Task: estimate the r²SCAN+rVV10 result for Pb$_3$In$_2$Cl$_8$ (C2/m).
Answer: average partial charge on lead by Bader partitioning 1.32 e, average partial charge on indium by Bader partitioning 0.82 e and average partial charge on chlorine by Bader partitioning -0.70 e

Task: estimate the r2SCAN result for Mg$_3$Ag$_4$Ge (I4/mmm).
Answer: average partial charge on magnesium by Bader partitioning 1.57 e, average partial charge on silver by Bader partitioning -1.05 e and average partial charge on germanium by Bader partitioning -0.50 e

Q: What does r2SCAN give for Ba$_3$Au$_8$ (Immm)?
A: The average partial charge on barium by Bader partitioning is 1.40 e and the average partial charge on gold by Bader partitioning is -0.53 e.

Task: estimate the r2SCAN result for Ba$_2$Zn$_2$Al (C2/m).
Answer: average partial charge on barium by Bader partitioning 1.07 e, average partial charge on zinc by Bader partitioning -1.03 e and average partial charge on aluminum by Bader partitioning -0.09 e

Q: What does r²SCAN+rVV10 give for NaBaP (P-62m)?
A: The average partial charge on sodium by Bader partitioning is 0.78 e, the average partial charge on barium by Bader partitioning is 1.24 e and the average partial charge on phosphorus by Bader partitioning is -2.02 e.

Task: estimate the r2SCAN result for Ca7Ga3N2 (Cmmm).
Answer: average partial charge on calcium by Bader partitioning 1.33 e, average partial charge on gallium by Bader partitioning -1.72 e and average partial charge on nitrogen by Bader partitioning -2.07 e

Q: What does r²SCAN+rVV10 give for Er$_5$Bi$_3$ (Pnma)?
A: The average partial charge on erbium by Bader partitioning is 1.12 e and the average partial charge on bismuth by Bader partitioning is -1.87 e.

Q: What does r2SCAN give for VNiGa$_2$ (P4/mmm)?
A: The average partial charge on vanadium by Bader partitioning is 0.63 e, the average partial charge on nickel by Bader partitioning is -0.31 e and the average partial charge on gallium by Bader partitioning is -0.16 e.

Q: What does r2SCAN give for Ho$_3$CuSiS$_7$ (P6$_3$)?
A: The average partial charge on holmium by Bader partitioning is 1.98 e, the average partial charge on copper by Bader partitioning is 0.38 e, the average partial charge on silicon by Bader partitioning is 2.71 e and the average partial charge on sulfur by Bader partitioning is -1.29 e.

Q: What does r2SCAN give for Y$_5$Pd$_4$Pt (P4/mmm)?
A: The average partial charge on yttrium by Bader partitioning is 1.67 e, the average partial charge on palladium by Bader partitioning is -1.63 e and the average partial charge on platinum by Bader partitioning is -1.86 e.

Q: What does r²SCAN+rVV10 give for AgGaSiSe$_4$ (I-4)?
A: The average partial charge on silver by Bader partitioning is 0.34 e, the average partial charge on gallium by Bader partitioning is 1.07 e, the average partial charge on silicon by Bader partitioning is 2.19 e and the average partial charge on selenium by Bader partitioning is -0.90 e.

Q: What does r2SCAN give for TmMg$_2$ Laves phase?
A: The average partial charge on thulium by Bader partitioning is 0.88 e.